Computed values

monoclinic HfO2 in P21/c, La on Hf's site next to Sc on Hf's site, charge -1, spin 1/2, about C1 symmetry, nucleus: O with 1 Sc at 2.04 Å, 1 Hf at 2.07 Å, 1 O at 2.11 Å and 1 La at 2.35 Å, with the most spin
functional: hybrid DFT (HSE06)
remark: this charge is never the stable one
l = 1 component of the spin population in the atom's PAW sphere: 0.426 electrons

α-alumina in R$\bar{3}$c, No. 167, Cl substitutional on O complexed with interstitial O ($\mathrm{Cl_{O}}$–$\mathrm{O_{i}}$), charge 0, spin 1/2, about C1 symmetry, nucleus: O with 4 Al at 1.78 to 2.03 Å, 2.2 Å from the atom with the most spin
functional: hybrid DFT (HSE06)
remark: this charge is never the stable one
l = 1 component of the spin population in the atom's PAW sphere: 0.027 electrons